Calculations on a near-interfacial V_Si center in a HfSiO₄-on-Si(001) stack (HfSiO₄/Si(001) interface 1 at the upper face of the Si, 3.1 Å deep in Si, site with Si coordination number 4) with HISS (remark: one site in one model; one charge is only metastable; includes a wider rearrangement of the stack; the defect moves or rebonds away from this site; the same calculation in HSE06 missed its lab check) yield a transition level above valence band of Si (0/-1) of 1.70 eV.
With r2SCAN, we obtain for interstitial Si near the interface of SiO2 on Si(001) (model 3) (depth 2.3 Å in amorphous SiO₂ measured from interface 1, bonds to 2 O and 2 Si in the +2 charge state and to 3 Si in the -2 state) (remark: one site in one model; one charge is only metastable; its depth differs with its charge; the same calculation in HSE06 missed its lab check) a transition level above valence band of Si (-1/-2) of 1.93 eV.